First-principles data

Calculations on ordered Mg2Sn0.25Ge0.75 (Pm-3m) with PET-OMAD-S (machine-learned potential) yield a volume per atom of 22 A^3/atom.